Simulation summary

(10-10)-oriented Y4Zn3Al surface (space group R-3m), 4.3 Å film / DFT-LDA (remark: doubtful: it includes the strain energy of another functional's geometry) / specific surface energy: 1.5 J m⁻²
(010)-oriented In4Bi surface (space group C2/m), 9.4 Å film / HSE / average DOS within approximately ±0.2 eV of the Fermi level: 0.438 states/eV per atom